DFT results

Sc2Zr2FeRuCo2 [I4mm] by DFT-PBEsol -> lowest optical phonon at the zone centre (negative if imaginary) 117.7 cm⁻¹